Calculations on triclinic Cd2FeRu(P2O7)2 (#2) with r²SCAN+D4 yield a K_0 of 95 GPa.

Calculations on Sc4Hf7N12 (C2/m) with r²SCAN yield a K_0 of 237 GPa.

Calculations on orthorhombic YNiGe2 (#63) with r²SCAN yield a K_0 of 110 GPa.

Calculations on trigonal Sr5Ta4O15 (#164) with r²SCAN yield a K_0 of 137 GPa.